First-principles data

Q: What does r²SCAN give for monoclinic Sn2C3Si3 (Cm) (+2.25% uniaxial strain along [001])?
A: The N(E) within ~0.2 eV of EF is 0.138 states/eV per atom, the ΔE vs. the undeformed cell is 5.325 meV per atom and the tension-positive uniaxial stress is 4.974 GPa.

Q: What does GGA-PBEsol give for trigonal MoTaNbC3 (P3m1)?
A: The N(E) within ~0.2 eV of EF is 0.461 states/eV per atom.

Q: What does GGA-PBE give for SrZrNi2Ga2 (Imm2) (at 0.5 GPa)?
A: The N(E) within ~0.2 eV of EF is 0.740 states/eV per atom.

Q: What does LDA give for trigonal MoReS2Se2 (P3m1)?
A: The N(E) within ~0.2 eV of EF is 0.470 states/eV per atom.

Q: What does TPSS give for 4H hexagonal silver (started as P63/mmc)?
A: The N(E) within ~0.2 eV of EF is 0.266 states/eV per atom.

Q: What does LDA give for cubic Fe4P (Pm-3m) (remark: doubtful)?
A: The N(E) within ~0.2 eV of EF is 0.912 states/eV per atom, the spin polarization near the Fermi level is -57.31 % and the C11 is 426.8 GPa.

Q: What does LAK give for orthorhombic KInOSe (Pmm2)?
A: The N(E) within ~0.2 eV of EF is 0.068 states/eV per atom.

Q: What does PBE+rVV10L give for monoclinic Cu2As2S3TeSe2 (Cm)?
A: The N(E) within ~0.2 eV of EF is 0.301 states/eV per atom.

Q: What does MS2 give for orthorhombic Cd2Sn2S3Te (Pmmm)?
A: The N(E) within ~0.2 eV of EF is 0.193 states/eV per atom.

Q: What does LDA give for hexagonal CaCdPb (P-62m) (on the lattice of CaCdSn)?
A: The N(E) within ~0.2 eV of EF is 0.170 states/eV per atom.

Q: What does GGA-PBEsol give for CoGe2 (P-3m1) (at 4 GPa)?
A: The N(E) within ~0.2 eV of EF is 0.603 states/eV per atom and the ⟨vF⟩ is 4.031 10⁵ m/s.

Task: estimate the WC result for orthorhombic ordered NiGe0.5Si0.5 (Pmn21) (+3% biaxial strain in the (001) plane, other dimensions held) (remark: doubtful).
Answer: N(E) within ~0.2 eV of EF 0.318 states/eV per atom